Simulation summary

r2SCAN meta-GGA gives Y2MnCrO6 (P2_1/c) a ρ_calc of 5.71 g/cm^3, a formation energy ΔE_cp relative to the most competing phases of 7 meV per atom and an energy of cohesion of 6.32 eV per atom.

r2SCAN meta-GGA predicts that YMnNi4 (F-43m) has a ρ_calc of 7.70 g/cm^3, a formation energy ΔE_cp relative to the most competing phases of 15 meV per atom, an energy of cohesion of 4.64 eV per atom and a total DOS at the Fermi energy of 0.82 per eV per atom.

r2SCAN meta-GGA predicts that MnCuAl2 (I4/mmm) has a ρ_calc of 5.33 g/cm^3, a formation energy ΔE_cp relative to the most competing phases of 66 meV per atom, an energy of cohesion of 3.79 eV per atom and a total DOS at the Fermi energy of 0.44 per eV per atom.

r2SCAN+U gives CoAl3O6 (R3) a ρ_calc of 4.60 g/cm^3 and a formation energy ΔE_cp relative to the most competing phases of 23 meV per atom.

r2SCAN+rVV10 gives SiTeS (P-1) a ρ_calc of 3.48 g/cm^3 and an energy of cohesion of 3.84 eV per atom.

r2SCAN meta-GGA gives Cu3SiO4 (I-42m) a ρ_calc of 5.34 g/cm^3, a formation energy ΔE_cp relative to the most competing phases of 144 meV per atom, an energy of cohesion of 4.84 eV per atom and a total DOS at the Fermi energy of 0.61 per eV per atom.

r2SCAN meta-GGA gives Ba4OF6 (P-42m) a ρ_calc of 4.79 g/cm^3, a formation energy ΔE_cp relative to the most competing phases of 82 meV per atom and an energy of cohesion of 5.32 eV per atom.

r2SCAN meta-GGA predicts that Ti3MoGa2 (P1) (treated as non-magnetic) has a ρ_calc of 6.59 g/cm^3, an energy of cohesion of 4.44 eV per atom and a total DOS at the Fermi energy of 0.91 per eV per atom.

r2SCAN+rVV10 predicts that Ca2GaPS5 (Pnma) (treated as non-magnetic) has a ρ_calc of 2.92 g/cm^3 and an energy of cohesion of 4.23 eV per atom.

r2SCAN meta-GGA predicts that Ti6PtZn (Pm-3) has a ρ_calc of 7.11 g/cm^3, a formation energy ΔE_cp relative to the most competing phases of 14 meV per atom, an energy of cohesion of 4.81 eV per atom and a total DOS at the Fermi energy of 1.04 per eV per atom.

r2SCAN meta-GGA predicts that BaAl2H8 (R-3m) has a ρ_calc of 2.28 g/cm^3, a formation energy ΔE_cp relative to the most competing phases of 39 meV per atom and an energy of cohesion of 2.80 eV per atom.

r2SCAN+rVV10 gives La2C3 (I-43d) (treated as non-magnetic) a ρ_calc of 6.11 g/cm^3, an energy of cohesion of 6.63 eV per atom and a total DOS at the Fermi energy of 0.466 per eV per atom. Experiment gives La2C3 (I-43d) a density of 6.08 g/cm³.

r2SCAN meta-GGA predicts that Y2CSe (R-3m) has a ρ_calc of 5.52 g/cm^3, a formation energy ΔE_cp relative to the most competing phases of -49 meV per atom and an energy of cohesion of 6.01 eV per atom.

r2SCAN meta-GGA predicts that FeAl6Sn2 (P-62m) has a ρ_calc of 4.58 g/cm^3, a formation energy ΔE_cp relative to the most competing phases of 139 meV per atom, an energy of cohesion of 3.60 eV per atom and a total DOS at the Fermi energy of 0.22 per eV per atom.

r2SCAN meta-GGA gives Th6Mn23-type Lu6Fe23 (Fm-3m) a ρ_calc of 9.12 g/cm^3, a formation energy ΔE_cp relative to the most competing phases of -35 meV per atom, an energy of cohesion of 4.67 eV per atom and a total DOS at the Fermi energy of 0.33 per eV per atom.

DFT (PBEsol) predicts that NaCl-type ThP has a ρ_calc of 8.95 g/cm^3, a formation energy ΔE_cp relative to the most competing phases of -269 meV per atom and a total DOS at the Fermi energy of 0.62 per eV per atom. In the lab, it shows a density of 8.81 g/cm³ (cubic).

r2SCAN+U predicts that Na4CrO5 (P1) has a ρ_calc of 2.58 g/cm^3 and a formation energy ΔE_cp relative to the most competing phases of 16 meV per atom.

r2SCAN+U gives TlCo3O6 (C2/m) a ρ_calc of 7.16 g/cm^3 and a formation energy ΔE_cp relative to the most competing phases of 44 meV per atom.

r2SCAN+U predicts that Mg3FeO4 (Pm-3m) has a ρ_calc of 4.18 g/cm^3 and a formation energy ΔE_cp relative to the most competing phases of 19 meV per atom.

r2SCAN meta-GGA gives MgCdTi2O6 (R3) a ρ_calc of 4.97 g/cm^3, a formation energy ΔE_cp relative to the most competing phases of 10 meV per atom and an energy of cohesion of 5.80 eV per atom.

r2SCAN meta-GGA predicts that Pt5InSi (P4/mmm) has a ρ_calc of 16.69 g/cm^3, a formation energy ΔE_cp relative to the most competing phases of -5 meV per atom, an energy of cohesion of 5.67 eV per atom and a total DOS at the Fermi energy of 0.41 per eV per atom.

r2SCAN+rVV10 gives α-NaSbS2 a ρ_calc of 3.67 g/cm^3, a formation energy ΔE_cp relative to the most competing phases of -59 meV per atom and an energy of cohesion of 3.33 eV per atom. Experiment gives NaSbS2 (β, NaCl type, high-temperature modification, Fm-3m) a density of 3.54 g/cm³ (directly measured, not X-ray density).

r2SCAN+rVV10 gives LiNiSbO4 (Imma) a ρ_calc of 5.41 g/cm^3, a formation energy ΔE_cp relative to the most competing phases of 16 meV per atom and an energy of cohesion of 4.63 eV per atom.

r2SCAN meta-GGA gives Ti4O3N (Pm-3m) a ρ_calc of 5.44 g/cm^3, a formation energy ΔE_cp relative to the most competing phases of 207 meV per atom, an energy of cohesion of 6.39 eV per atom and a total DOS at the Fermi energy of 0.58 per eV per atom.